Simulation summary

Task: estimate the LAK on r2SCAN geometries result for interstitial H (charge 0; as H on metal; nearest metals Zn at 2.0 Å, Ga at 2.5 Å, Zn at 2.6 Å, Ga at 2.8 Å and Ga at 3.2 Å) in amorphous InGaZnO4 (remark: not checked against measurements; a learned potential made the glass; the structure isn't a minimum in HSE06; this form is never the stable one in HSE06).
Answer: standard deviation of the whole ESR pattern from In, Ga and H hyperfine splittings 20.8 mT, standard deviation of the whole ESR pattern from In, Ga and H hyperfine splittings (without the nucleus that adds most) 5.0 mT and participation ratio of the spin (as a share of a cell of about 170 atoms) 0.025

Q: What does LAK on r2SCAN geometries give for an O vacancy (charge +1) in amorphous mixed oxide of indium, gallium and zinc in the atomic proportions 1:1:2 (remark: not checked against measurements; a learned potential made the glass; such forms are almost never the stable ones; some sites may ionize in a larger cell; some sites aren't minima in HSE06)?
A: The standard deviation of the whole ESR pattern from In, Ga and H hyperfine splittings (mean over 36 sites) is 170.0 mT, the standard deviation of the whole ESR pattern from In, Ga and H hyperfine splittings (lowest of 36 sites) is 10.5 mT, the standard deviation of the whole ESR pattern from In, Ga and H hyperfine splittings (highest of 36 sites) is 555.1 mT and the scatter (1σ) of the standard deviation of the whole ESR pattern from In, Ga and H hyperfine splittings (over 36 sites) is 157.1 mT.

Q: What does HSE06 on r2SCAN geometries give for interstitial H (charge 0; as a hydroxyl; nearest metals Ga at 2.1 Å, Ga at 2.4 Å, Ga at 2.6 Å, Ga at 2.9 Å and Ga at 3.4 Å) in amorphous Ga2O3 (remark: not checked against measurements; a learned potential made the glass; this form is never the stable one in HSE06)?
A: The standard deviation of the whole ESR pattern from In, Ga and H hyperfine splittings is 116.2 mT, the standard deviation of the whole ESR pattern from In, Ga and H hyperfine splittings (without the nucleus that adds most) is 2.7 mT and the participation ratio of the spin (as a share of a cell of about 180 atoms) is 0.022.